| Formula | System | Method | Remark | Result |
|---|---|---|---|---|
| α-cristobalite SiO2(101) with 4.9 single silanols per nm² | etch step (*NH)SiF3 + HF(g) + H2O(g) → *NH2 + H2O(g) + SiF4(g) (HF breaking the last Si-N back bond, with H2O as the proton's relay), 1.63 nm² cell | transition-state theory on HSE06-D3(BJ)//r²SCAN+rVV10 | r2SCAN+rVV10 missed its lab check on barriers; a lower path may exist | log10 of the rate constant of crossing the barrier in s⁻¹ (from the adsorbed state, 25 °C) -3.9; log10 of the rate constant of crossing the barrier in s⁻¹ (from the adsorbed state, 250 °C) 2.4; log10 of the rate constant of crossing the barrier in s⁻¹ (from the adsorbed state, 600 °C) 5.7 |
| hydrogen-passivated silicon (110) surface outside the reaction site | reaction Br* + H* → HBr(g) (recombinative desorption) at two bonded surface atoms (Si-Br and Ge-H), 1.25 nm² cell | transition-state theory on HSE06-D3(BJ)//r²SCAN+rVV10 with a ωB97M-V cluster correction | r2SCAN+rVV10 missed its lab check on barriers; the products lie above the transition state | log10 of the rate constant of crossing the barrier in s⁻¹ (400 °C) -4.8; log10 of the rate constant of crossing the barrier in s⁻¹ (600 °C) -0.5; log10 of the rate constant of crossing the barrier in s⁻¹ (800 °C) 2.1; log10 of the rate constant of crossing the barrier in s⁻¹ (1000 °C) 3.9 |
| (111) surface of silicon with one H atop every top-layer Si atom | etch step (*Si)SiF3 + HF(g) + NH3(g) → *SiH + NH3(g) + SiF4(g) (HF breaking the last Si-Si back bond, with NH3 as the proton's relay; once the site has reacted with 2 HF), 1.15 nm² cell | transition-state theory on r²SCAN+rVV10 | this method missed its lab check on barriers | log10 of the rate constant of crossing the barrier in s⁻¹ (from the adsorbed state, 25 °C) 3.0; log10 of the rate constant of crossing the barrier in s⁻¹ (from the adsorbed state, 250 °C) 6.1; log10 of the rate constant of crossing the barrier in s⁻¹ (from the adsorbed state, 600 °C) 7.6 |